r2SCAN with semicore states gives an In atom (bonded to 6 O at 2.10 to 2.50 Å) in a-InGaZnO (In:Ga:Zn = 1:4:1) (pristine structure from quench run 8) (remark: such values missed their lab check, which had only other elements; a learned potential made the glass) a quadrupole coupling C_Q of ¹¹⁵In of -204 MHz.
r²SCAN gives an In atom (bonded to 5 O; 3.81 Å from the defect) at an O vacancy (charge +2; the missing O was bonded to 4 In; nearest metals In at 2.4 Å, In at 2.4 Å, In at 2.4 Å, In at 2.5 Å and In at 3.1 Å) in In2O3 (amorphous) (remark: such values missed their lab check, which had only other elements; a learned potential made the glass) a quadrupole coupling C_Q of ¹¹⁵In of 198 MHz and a field-gradient asymmetry η of 0.28.